Computed values

rVV10 gives a Cd dopant on an Ag site in AgCNO (P2$_{1}$/m) (on 1 of 8 sublattice sites) (remark: doubtful: it relaxed to a cell whose proportions differ from the given one's by over 8%) a ΔE$_{sub}$ of 0.20 eV. rev-vdW-DF2 gives an Al dopant on a Ge site in GeNi$_{3}$PtSi$_{3}$ (R3) (on 1 of 4 sublattice sites) (remark: doubtful: it includes the strain energy of another functional's geometry) a ΔE$_{sub}$ of -1.68 eV. r2SCAN+rVV10 predicts that a Pb dopant on an Al site (next to 1 In and 3 Se) in AlGa$_{2}$InSe$_{4}$ (P3m1) (on 1 of 6 sublattice sites) (remark: doubtful: it includes the strain energy of another functional's geometry) has a ΔE$_{sub}$ of 1.73 eV. PET-MAD-S 1.6 (machine-learned potential) predicts that In substituting for Mo (site 3 of 3) in HfMoN2 (P312) (1 in 9) has a ΔE$_{sub}$ of 2.81 eV. HSE06 gives a Br dopant on a Se site in PbSSeSn (P2$_{1}$/m) (on 1 of 8 sublattice sites) (remark: doubtful: it includes the strain energy of another functional's geometry) a ΔE$_{sub}$ of 0.35 eV. r2SCAN+SOC gives Sr at a substitutional site in rhombohedral Bi (R-3m) (on 1 of 32 sublattice sites) (remark: doubtful: it includes the strain energy of another functional's geometry) a ΔE$_{sub}$ of -1.05 eV. HSE06 predicts that Cr substituting for Mo in Ta3W3Mo (R3m) (1 in 4) has a ΔE$_{sub}$ of 1.76 eV. MACE-MPA-0+D3(BJ) (machine-learned potential) predicts that a P dopant on an O site (site 4 of 11) in Bi$_{4}$O$_{11}$Ta$_{2}$ (P-1) (on 1 of 22 sublattice sites) has a ΔE$_{sub}$ of 5.16 eV. rVV10 predicts that Co substituting for In (site 1 of 2) in In3Te4 (R-3m) (1 in 12) (remark: doubtful) has a ΔE$_{sub}$ of 0.98 eV. OFR2 gives a Ru dopant on a Cr site in C15 Cr$_{2}$Nb (on 1 of 16 sublattice sites) (remark: doubtful: it includes the strain energy of another functional's geometry) a ΔE$_{sub}$ of -0.18 eV. PET-OMat-S (machine-learned potential) predicts that Co substituting for Fe in FeCu4S4 (I-42m) (1 in 4) has a ΔE$_{sub}$ of 0.42 eV. r2SCAN+SOC gives Sn substituting for Ge (next to 3 Hf and 6 Ru) in HfRuGe (Cc) (1 in 12) (remark: doubtful: it includes the strain energy of another functional's geometry) a ΔE$_{sub}$ of 1.11 eV.